Computed values

LiAg₅Ge₂ in Pm
functional: DFT-PBEsol
mean distance from the Ge site to its 12 nearest neighbours: 2.837 Å